{"compound": "orthorhombic ordered In₀.₅Ga₀.₅Se₀.₅S₀.₅", "space_group": "Ima2", "method": "SCAN+rVV10", "remark": "doubtful: it includes the strain energy of another functional's geometry", "alloy formation enthalpy from the I4/mcm parent compounds InGaSe₂ and InGaS₂ [meV atom⁻¹]": 3.986}
{"compound": "orthorhombic ordered In₀.₅Ga₀.₅Se₀.₂₅S₀.₇₅", "space_group": "Fmm2", "method": "PET-OMat-S (machine-learned potential)", "remark": "doubtful: the cell and its end members may not have kept one structure", "alloy formation enthalpy from the I4/mcm parent compounds InGaSe₂ and InGaS₂ [meV atom⁻¹]": 2.350}